DFT results

r2SCAN+rVV10 run on (101)-oriented α-cristobalite SiO₂ with 4.9 single surface silanol groups per square nanometer, etch step (*CH2)Si(CH3)3 + HF(g) + NH3(g) → *CH3 + NH3(g) + SiF(CH3)3(g) (HF breaking the last Si-C back bond, with NH3 as the proton's relay), 1.63 nm² cell (remark: the saddle covers only part of the step) finished: change Δp in the outward component of the cell's electric dipole moment from the starting surface to the activated complex = 0.00 e Å
r2SCAN+rVV10 run on Si(100)-(2×1):Cl with one Cl per dimer atom, etch step (*Ge)(*Si)SiCl2 + Cl2(g) → (*Ge)SiCl3 + *SiCl (Cl2 breaking the Si-Si back bond; once the site has reacted with 1 Cl2; Ge in place of one of the site's Si neighbours), 1.18 nm² cell (remark: includes the strain of a crowded layer) finished: post-reaction outward dipole of the simulation cell minus that of the pre-reaction surface (any gas-phase product excluded) = -0.02 e Å